Calculated properties

Calculations on Li2Mg [C2/m, #12] with r2SCAN+rVV10 yield a calculated band gap of 0.00 eV.
Calculations on the (11-22) surface of W2Ni3Si [P63/mmc] with r²SCAN yield a r2SCAN-calculated energy of nondissociative adsorption of H2S of -1.26 eV.
With r²SCAN, we obtain for Fe3GeRh4 [Im-3m, #229] a bulk modulus of 220 GPa.
With r²SCAN, we obtain for the (010) surface of Ag2HgS3SeSn [Cm, #8] a γ_surf of 0.34 J m-2.
With r²SCAN, we obtain for the (401) surface of Cu7Ge [P21/m, #11] a γ_surf of 1.32 J m-2.
Calculations on O9TiV3 [C2/m, #12] with r2SCAN+U (remark: the magnetic order is undecided) yield a site magnetic moment (max.) of 0.70 Bohr magnetons, a magnetic polarization J of 0.08 T and an energy by which FM order is favored over the best competing order of 0.0 meV per magnetic atom.
Calculations on CsGaP [Immm] with r2SCAN+rVV10 yield a formation energy per atom of -0.50 eV/atom.
Calculations on the (111) surface of As2Ba2Mn2O [C2/m, #12] with r²SCAN yield a γ_surf of 0.61 J m-2.
With RPA, on RPBE's structures, we obtain for the (001) surface of Au3Cu2 [I4/mmm, #139] a CO adsorption energy (RPA) of -0.07 eV.
With r²SCAN, we obtain for the dilute limit of Au doping in CHf3N2 [Immm, #71] a solution energy of Au of 3.82 eV, a solution enthalpy ΔH_sol of Au at the solid solubility limit of 3.84 eV and a change in supercell volume due to one Au atom of 5.4 Å^3.
With r²SCAN, we obtain for ordered Sr0.875Ca0.125Ta4O11 [P312, #149] a D_calc of 7.78 g/cm³, a formation energy with respect to competing phases of 0 meV per atom and an E_coh of 7.28 eV/atom.
With r²SCAN, we obtain for a Cd_i center in GeIn2N4Zn [I-42m, #121] (remark: with one Zn atom pushed out of its site) a volume occupied by a single inserted Cd atom of 32.3 Å^3.
With the study of a defect (r2SCAN+rVV10, against HSE06's band edges), we obtain for C on N's site in Zn(N3)2 [P21/c] a defect formation energy E_f (E_F at midgap, most favorable chemical potentials) of 0.16 eV.
Calculations on sulvanite Cu3NbSe4 [P-43m, #215] with r²SCAN yield a D_calc of 5.48 g/cm³, a formation energy with respect to competing phases of -94 meV per atom and an E_coh of 4.14 eV/atom.
Calculations on BaGeO3 [P21/c, #14] with r²SCAN yield a net magnetic moment μ of 0.00 μ_B/atom.
With r²SCAN, we obtain for the (111) surface of Al2CoFe [P4/mmm, #123] a γ_surf of 2.06 J m-2.